Calculations on the (0001) surface of Fe4CoGa2 (space group R-3m) (17.4 Å film) with PBEsol yield a workfunction of 4.36 eV.
With PET-OMat-S (machine-learned potential), we obtain for AlGe$_{2}$LaTi (space group #119) a heat of formation of -0.62 eV per atom.
Calculations on Sn$_{2}$Sr$_{3}$Zn$_{2}$(1 0 0) (space group #71) (11.4 Å film) with r2SCAN yield a mean nearest-neighbour (NN) spacing of 2.924 angstrom, a slab thickness d between the centres of the outermost atoms of 9.506 angstrom and a shortest interatomic distance d$_{min}$ of 2.399 angstrom.
Calculations on a 2D sheet of Al$_{2}$GaTe$_{3}$ (space group #12) (1 layer) with HISS yield an ionization potential (IP) of 5.64 eV.
Calculations on a substitutional tantalum impurity at the niobium site (Ta$_\text{Nb}$) (14-fold site) in CNb$_{6}$P$_{2}$ (space group #12) (1 in 18) with rMS-RPBEl yield a density of electronic states g(E) within roughly 0.4 eV on either side of the Fermi level of 0.441 states/eV per atom.
With SevenNet-0 (machine-learned potential), we obtain for CoNi$_{4}$Rh$_{2}$Ru$_{5}$ (space group #8) a heat of formation of 0.13 eV per atom.
Calculations on ScIn3Zn2N2 (space group Amm2) with r2SCAN yield a computed E$_{g}$ of 0.00 eV.
With HSE06, we obtain for a neutral copper interstitial (Cu$_\text{i}$) in AlAs$_{6}$In$_{5}$ (space group #146) (24-atom cell, from the pure elements) (remark: doubtful: it includes the strain energy of another functional's geometry) a formation energy of 1.83 eV.
Calculations on the (010) surface of Mg2SiO4 (space group Fddd) (4.7 Å film) with PBEsol yield a conduction band minimum below the vacuum level of 3.59 eV.
Calculations on Au$_{2}$In$_{3}$PdSn (space group #2) with PBEsol yield a heat of formation of -0.27 eV per atom.
Calculations on Ba$_{2}$GeO$_{4}$(0 0 1) (space group #139) (19.4 Å film) with MACE-MPA-0 (machine-learned potential) yield a surface energy γ of 0.42 J m⁻².
With vdW-DF2, we obtain for CN$_{2}$Zr$_{8}$(0 0 1) (space group #12) (14.6 Å film) a density of electronic states g(E) within roughly 0.2 eV on either side of the Fermi level of 0.940 states/eV per atom.
With HSEsol, we obtain for F$_{3}$InTl(1 1 0) (space group #12) (4.2 Å film) a computed E$_{g}$ of 4.25 eV.
With PBEsol, we obtain for a substitutional thallium impurity at the gallium site (Tl$_\text{Ga}$) in GaPt$_{4}$Zn$_{3}$ (space group #12) (1 in 4) a density of electronic states g(E) within roughly 0.4 eV on either side of the Fermi level of 0.222 states/eV per atom.
With PBEsol, we obtain for a neutral rhodium vacancy (V$_\text{Rh}$) in Cu$_{9}$Pd$_{2}$Rh (space group #123) (48-atom cell) a density of electronic states g(E) within roughly 0.4 eV on either side of the Fermi level of 0.536 states/eV per atom.
Calculations on the (100) surface of Hf2PdGe2 (space group P4/mbm) (9.8 Å film) with r2SCAN yield a surface energy γ of 1.88 J m⁻².